Calculated properties

- α-cristobalite SiO2(101) with 4.9 F per nm², etch step (*O)2SiF2 + HF(g) + NH3(g) → (*O)SiF3 + *OH + NH3(g) (HF breaking the Si-O back bond, with NH3 as the proton's relay; once the site has reacted with 1 HF), 1.63 nm² cell: HSE06-D3(BJ)//r2SCAN+rVV10 with a ωB97M-V cluster correction (remark: r2SCAN+rVV10 missed its lab check on barriers; a barrierless path may exist; a higher saddle may lie on the way; the saddle covers only a later part of the step) activation barrier with respect to the path's initial configuration 0.17 eV, E(TS) − E(separated reactants) -0.89 eV, maximum energy increase from any state to any later state along the reaction path, counting desorption 0.79 eV